DFT-PBE gives cubic Sc3Tl (space group No. 221) (remark: without LO-TO splitting) a top optical phonon of 218 cm-1.